With r2SCAN+rVV10, we obtain for the reaction GaCl(g) → GaCl* (adsorption of a growth species) on H-precovered GaN(000-1) (H adatoms at 0.75 per surface atom, 1.05 nm² cell) (remark: not checked against measurements) an energy of adsorption (negative when energetically favourable) of -1.56 eV.
Calculations on AlCl3/α-cristobalite SiO2(101) with 4.9 Si–H nm⁻² (molecularly adsorbed at 0.61 per nm²) with RPBE-D3//r2SCAN+rVV10 (remark: not checked against measurements) yield an adsorption energy with respect to 1/2 Al2Cl6(g) of -0.22 eV.